First-principles data

L10 NbIr, -0.8% equibiaxial strain in (110) by DFT-PBEsol -> density of states N(E) averaged over approximately EF ± 0.2 eV 0.784 states/eV per atom, average band velocity magnitude at EF 6.291 10⁵ m/s, E_strain 2.138 meV/atom, mean in-plane normal stress in the tension-positive convention -2.640 GPa
NbAgCoNi3 [R3m] by RPA@PBEsol (remark: doubtful: it includes the strain energy of another functional's geometry) -> enthalpy of mixing ΔH_mix from the F4̄3m end members NbAgCo₄ and NbAgNi₄ -0.764 meV/atom
Mg3ZnSi4As8 [P1] by mTASK (remark: doubtful) -> CBM effective mass 0.24 m₀
orthorhombic ordered MoSi₀.₅Ge₀.₅ [Cmmm, #65] by DFT-HSE06 (remark: doubtful: it includes the strain energy of another functional's geometry) -> ΔHf 0.13 eV per atom
cubic LiNbPtCd [F4̄3m, #216] by WC -> hole effective mass (harmonic mean over directions) 0.260 m₀
rhombohedral BaCaPdGa [R3m, #160] by DFT-PBEsol -> bulk resistivity × MFP, basal plane 15.64 10⁻¹⁶ Ω m², ρ × λ parallel to the c axis 31.90 10⁻¹⁶ Ω m², Poisson's ratio (Voigt–Reuss–Hill average) 0.333, polycrystalline longitudinal sound velocity 2.696 km/s, aggregate shear-wave velocity VS 1.349 km/s, Debye temperature from elastic constants 142.4 K
CrN2 [P-6m2] by DFT-PBEsol -> calculated direct gap Eg,dir 0.980 eV
SnTaNbO6 [Cm], +1% biaxial strain in the (001) plane, other dimensions held by Hartree-Fock (remark: doubtful: it relaxed to a cell whose proportions differ from the given one's by over 8%) -> calculated direct gap Eg,dir 10.78 eV
monoclinic BaSrMgAs₂ [Cm, #8] by PBEsol+D3(BJ) (remark: doubtful: it includes the strain energy of another functional's geometry) -> enthalpy of mixing ΔH_mix from the Cmc21 end members Ba₂MgAs₂ and Sr₂MgAs₂ 8.714 meV/atom
trigonal NaTlAg₂Te₂ [P3̄m1, #164] by DFT-r2SCAN -> crystallographic density Dx 6.816 g/cc, average nearest-neighbor distance 3.002 Å, lattice parameter along the a axis 4.772 Å, lattice parameter c 8.626 Å, average of the 3 shortest interatomic distances from the Ag site 2.755 Å
monoclinic HfSe₃ [P2₁/m, #11], [010] axis strained uniaxially by +1.5% by optB88-vdW -> cell volume per atom 24.6 A^3/atom
rhombohedral Be₃Zn₂O₅ [R3m, #160] by vdW-DF2 -> hole effective mass (harmonic mean over directions) 1.459 m₀